Calculated properties

| Formula | Symmetry | Case | Theory | Remark | Result | measured |
|---|---|---|---|---|---|---|
| C2ZnN2 | I-42d | at 4 GPa | HSE06+BSE | doubtful: the result may have an error that comes from the set-up or the analysis | optical gap (lowest bright exciton) 5.404 eV | - |
| hexagonal Gd₂O₃ | No. 164 | (101̄0)-plane biaxial strain: +1.5%, cell clamped out of plane | HSE06+BSE | doubtful: the k-points may have missed a band edge, or a crossing of bands | optical gap (lowest bright exciton) 5.189 eV; refractive index at 589 nm including excitonic effects 2.086 | unstrained Gd2O3 (C, Ia-3): refractive index = 1.977 (at 589 nm) |